Calculated properties

According to PET-OMat-S (machine-learned potential), PbSiGe2 (P3m1) has a lowest ω_opt(Γ) (< 0 if imaginary) of 29.35 cm⁻¹.

According to GGA-PBE, alpha-Li3N (+2% biaxial strain in the (0001) plane, other dimensions held) (remark: doubtful) has a lowest ω_opt(Γ) (< 0 if imaginary) of 33.73 cm⁻¹, a one-third of the trace of the high-frequency dielectric tensor of 5.907 and a zero-frequency electronic refractive index (directional average) of 2.430. Experiment gives unstrained Li3N (P6/mmm) a refractive index of 2.12 (at 589 nm).

At the GGA-PBE level, epsilon-FeSi (P213) (+2.4% uniaxial strain along [001]) shows a lowest ω_opt(Γ) (< 0 if imaginary) of 199.8 cm⁻¹.

At the PET-OMat-S (machine-learned potential) level, the sodium iron arsenide NaFeAs (P4/nmm) (+1% uniaxial strain along [001]) shows a lowest ω_opt(Γ) (< 0 if imaginary) of 121.3 cm⁻¹.

At the GGA-PBEsol level, L12 NbCo3 (Pm-3m) shows a lowest ω_opt(Γ) (< 0 if imaginary) of 191.3 cm⁻¹.

At the GGA-PBEsol level, ordered Si0.5Ge0.25Sn0.25 (P-4m2) (-3% uniaxial strain along [001]) shows a lowest ω_opt(Γ) (< 0 if imaginary) of 69.68 cm⁻¹.

According to GGA-PBE, the potassium mercury titanium telluride K2HgTiTe4 (I-42m) (-4.5% biaxial strain in the (001) plane) has a lowest ω_opt(Γ) (< 0 if imaginary) of 30.34 cm⁻¹.

According to GGA-PBEsol, ordered AlP0.2As0.8 (R3m) (-0.5% biaxial strain in the (0001) plane) has a lowest ω_opt(Γ) (< 0 if imaginary) of 51.30 cm⁻¹, a one-third of the trace of the high-frequency dielectric tensor of 9.257, a zero-frequency electronic refractive index (directional average) of 3.042 and a Δn (ne − no) of 0.004.

At the r2SCAN+D3(BJ)-ATM level, La4N2Se3 (Pnnm) (on the lattice of La4N2S3) shows a lowest ω_opt(Γ) (< 0 if imaginary) of 27.97 cm⁻¹.

At the PET-MAD-S 1.6 (machine-learned potential) level, Zn3InAlO6 (R3m) (+1% uniaxial strain along [0001]) shows a lowest ω_opt(Γ) (< 0 if imaginary) of 55.36 cm⁻¹.

According to GGA-PBEsol, alpha-quartz-type CO2 (at 5 GPa) has a lowest ω_opt(Γ) (< 0 if imaginary) of 206.3 cm⁻¹ and a one-third of the trace of the high-frequency dielectric tensor of 3.493.

According to PET-MAD-S 1.6 (machine-learned potential), Sc3InN4 (Pm-3m) has a lowest ω_opt(Γ) (< 0 if imaginary) of 170.1 cm⁻¹.

At the GGA-PBE level, Al2NP (P3m1) shows a lowest ω_opt(Γ) (< 0 if imaginary) of 148.7 cm⁻¹.

At the PET-OMAD-S (machine-learned potential) level, the zirconium tantalum silicide ZrTaSi2 (Pmm2) (remark: doubtful: it relaxed to a cell whose proportions differ from the given one's by over 8%) shows a lowest ω_opt(Γ) (< 0 if imaginary) of 146.3 cm⁻¹.

At the GGA-PBE level, tetragonal SrTiO3 shows a lowest ω_opt(Γ) (< 0 if imaginary) of -132.1 cm⁻¹, a one-third of the trace of the high-frequency dielectric tensor of 6.347 and a zero-frequency electronic refractive index (directional average) of 2.519. In the lab, SrTiO3 (Pm-3m) shows a refractive index of 2.49. In the lab, SrTiO3 (perovskite, Pm-3m) shows an electronic permittivity of 5.2.

According to r2SCAN+rVV10, 1T-NbSe2 (-1% biaxial strain in the (0001) plane) has a lowest ω_opt(Γ) (< 0 if imaginary) of 152.4 cm⁻¹.